DFT results

Ti6Pt7Al16 in Fm-3m, Si-on-Al substitution (Si_Al) (13-fold site), 1 in 16 | mBEEF | D(E) averaged from about 0.4 eV below to about 0.4 eV above EF 0.296 states/eV per atom
Mn2FeCo in I4/mmm, (100)-oriented surface, 6.9 Å film | DFT-r2SCAN (remark: doubtful) | work function φ 4.50 eV
CuGe2As3 in Imm2 | DFT (LDA) | calculated band gap 0.00 eV
Ga5P3As2 in C2, (100) surface, 13.1 Å film | DFT-PBEsol | electron affinity 4.03 eV
Pd5AgZn4 in P4/mmm, neutral Zn vacancy (V_Zn) (site 2 of 2), 40-atom cell | r2SCAN+SOC | D(E) averaged from about 0.4 eV below to about 0.4 eV above EF 0.255 states/eV per atom
PdTe5 in P2/m, (100) surface, 15.3 Å film | DFT-PBEsol | work function φ 4.68 eV
ScPt2Zn2Ga2 in R-3m | r2SCAN+SOC | D(E) averaged from about 0.2 eV below to about 0.2 eV above EF 0.423 states/eV per atom
Hf2Zn2Ga in Cmmm, (110)-oriented surface, 12.0 Å film | DFT-HSE06 | D(E) averaged from about 0.2 eV below to about 0.2 eV above EF 0.630 states/eV per atom
Zr2TiRuN4 in P21/m | DFT-PBEsol | lowest Γ-point phonon frequency excluding acoustic modes (imaginary reported as negative) 105.1 cm^-1
Ta2Sn in I4/mmm | DFT-r2SCAN | unit-cell parameter a 3.545 angstrom | lattice constant c 9.052 angstrom
CdSn7O8 in Pmm2, neutral Sn vacancy (V_Sn) (site 3 of 4), 32-atom cell, from the pure elements | DFT (LDA) (remark: doubtful: it includes the strain energy of another functional's geometry) | formation enthalpy 2.45 eV
Ti6Sn2O in P-3m1, (0001)-oriented surface, 9.4 Å film | PBEsol+DMFT | maximum PM-phase persistent d-shell moment 0.500 μ_B | largest instantaneous d-shell magnetic moment 1.727 μ_B | quasiparticle mass renormalization 1.456
Hf2Ni3CuAl2 in P3m1, (11-20) surface, 6.1 Å film | DFT-HSE06 | D(E) averaged from about 0.2 eV below to about 0.2 eV above EF 0.590 states/eV per atom
BaFeRhP2 in I-4m2 | DFT-PBEsol | atomic volume 18.3 A^3/atom
TiSb2P2 in Amm2 | DFT-r2SCAN | calculated band gap 0.00 eV
Ta2Nb4Si5 in C2/c, neutral Si vacancy (V_Si) (next to 5 Nb, 3 Si and 2 Ta), 44-atom cell, from the pure elements | SOGGA (remark: doubtful: it includes the strain energy of another functional's geometry) | formation enthalpy 2.95 eV
ordered Mg0.2Hg0.4Zn0.4Se in I-4m2, Cd-on-Mg substitution (Cd_Mg), 1 in 5 | DFT-HSE06 | unit-cell parameter a 4.196 angstrom | lattice constant c 29.87 angstrom | average distance from the dopant site to its 4 nearest neighbors 2.641 angstrom | relative variation of the volume per atom 0.393 %
TaNO in C2/m | WC (remark: doubtful: it includes the strain energy of another functional's geometry) | formation energy -1.95 eV/atom
SrCaAg in C2/m, (110) surface, 8.1 Å film | DFT-HSE06 (remark: doubtful: it includes the strain energy of another functional's geometry) | γ_surf 0.56 J/m^2
Hf3S4Se2, vanadium-on-Hf substitution in a sheet, 1 in 12 | HISS (remark: doubtful: the cell isn't fully relaxed) | ionization potential (IP) 6.94 eV
Ti5MoSi2 in P-4m2 | DFT-PBEsol | D(E) averaged from about 0.4 eV below to about 0.4 eV above EF 1.299 states/eV per atom
Cr31Sb in I-4m2 | MS0 | D(E) averaged from about 0.4 eV below to about 0.4 eV above EF 0.693 states/eV per atom
Ru2Ni2Cu in I4/mmm | PET-OMat-S (machine-learned potential) | elastic tensor component C44 147.6 GPa | Poisson's ratio (Voigt–Reuss–Hill average) 0.280 | longitudinal acoustic velocity (polycrystalline average) 5.893 km/s | shear sound speed (polycrystalline) 3.256 km/s | Debye temperature (elastic) 468.4 K
Y2Rh2Zn in Immm, (010)-oriented surface, 8.7 Å film | DFT (LDA) | D(E) averaged from about 0.2 eV below to about 0.2 eV above EF 0.557 states/eV per atom
HfZrCN in I-4m2, (100)-oriented surface, 11.5 Å film | DFT-HSE06 | calculated band gap 0.00 eV
Pd4Au2Ag in P1, neutral Pd vacancy (V_Pd) (site 8 of 8), 28-atom cell | DFT-HSE06 | D(E) averaged from about 0.4 eV below to about 0.4 eV above EF 0.602 states/eV per atom
ZrIrPt2 in P4/mmm, neutral Pt vacancy (V_Pt), 32-atom cell | DFT-r2SCAN | average outward relaxation of the first-neighbor shell around the defect -0.041 angstrom | largest displacement magnitude among host-lattice atoms 0.095 angstrom
YMoN3 in P21/m, (010) surface, 7.3 Å film | TASK | ionization potential (IP) 4.04 eV
Sc3Pd2 in P4/mbm | PET-MAD-S 1.6 (machine-learned potential) | elastic tensor component C44 34.68 GPa | Poisson's ratio (Voigt–Reuss–Hill average) 0.422
In3Ga4P5As2 in Cm, neutral Ga antisite on the P site (Ga_P) (site 2 of 5), 42-atom cell | DFT-HSE06 (remark: doubtful) | calculated largest gap near EF 0.801 eV
ordered CaMg5Al0.5Ga1.5 in C2 | HSE03 | calculated band gap 0.00 eV
RbZnInAs2 in C2/m, (100) surface, 20.2 Å film | SG4 (remark: doubtful: it includes the strain energy of another functional's geometry) | γ_surf 0.38 J/m^2